DFT results

GaAlCl4 (P21/c), (001) surface, 9.4 Å film; vdW-DF3-opt2; CBM depth below vacuum 2.91 eV
tetragonal Na$_{2}$CdSnS$_{4}$ (I$\bar{4}$, No. 82), Sr dopant on a Na site (site 2 of 2), 1 in 8; MS1 (remark: doubtful: it includes the strain energy of another functional's geometry); substitutional energy -0.46 eV
tetragonal Hf$_{2}$Ge (I4/mcm, No. 140); SevenNet-l3i5 (machine-learned potential); formation enthalpy -0.66 eV atom⁻¹
CuAl2O4 (I41/amd), P substituting for Al, 1 in 8; r2SCAN; density of states N(E) averaged over approximately E$_{F}$ ± 0.4 eV 0.254 states/eV per atom; spin polarization around the Fermi energy -92.44 %; net spin magnetic moment per cell 2 μB; largest on-site spin moment 0.438 μB
chalcopyrite ZnSnP$_{2}$, Ni dopant on a Zn site, 1 in 8; PBEsol; substitutional energy 0.54 eV
rhombohedral Cs$_{3}$Rb$_{2}$AuBi$_{2}$ (R$\bar{3}$m, No. 166); PET-OMAD-S (machine-learned potential); C$_{44}$ 2.85 GPa; Poisson's ratio ν$_{H}$ in the Hill approximation 0.309; polycrystalline longitudinal sound velocity 1.896 km s⁻¹; isotropic aggregate V$_{S}$ 0.997 km s⁻¹; Debye characteristic temperature from elastic data 94.64 K
orthorhombic Mn$_{3}$Ga$_{2}$Al (Cmmm, No. 65), (100) slab, 3.8 Å film; PBEsol; surface energy σ 1.90 J/m2
cubic Tl$_{2}$GeF$_{6}$ (Fm$\bar{3}$m, No. 225), (110) slab, 9.0 Å film; HSE06; calculated E$_{g}$ 5.93 eV